Simulation summary

- orthorhombic AgCrGeSe3 [#63]: r2SCAN number of electrons in occupied 4p states per Ge atom 2.2, number of electrons in occupied 4p states per Se atom 4.6, band center ε_4p − E_VBM of occupied Se states -2.82 eV
- monoclinic CoAuSb6 [#12]: r2SCAN+rVV10 number of electrons in occupied 3d states per Co atom 8.0, occupied Co 3d band center relative to the Fermi level -2.12 eV, number of electrons in occupied 5d states per Au atom 9.5, occupied Au 5d band center relative to the Fermi level -5.72 eV, number of electrons in occupied 5s states per Sb atom 1.8, occupied Sb 5s band center relative to the Fermi level -9.68 eV
- Pb4LuSb3O13 [R3m]: r2SCAN number of electrons in occupied 2p states per O atom 5.0, band center ε_2p − E_VBM of occupied O states -2.46 eV
- ZrTiSi [P4/nmm]: r2SCAN number of electrons in occupied 4d states per Zr atom 3.1, occupied Zr 4d band center relative to the Fermi level -1.73 eV, number of electrons in occupied 3d states per Ti atom 3.0, occupied Ti 3d band center relative to the Fermi level -1.45 eV, number of electrons in occupied 3p states per Si atom 3.2, occupied Si 3p band center relative to the Fermi level -2.68 eV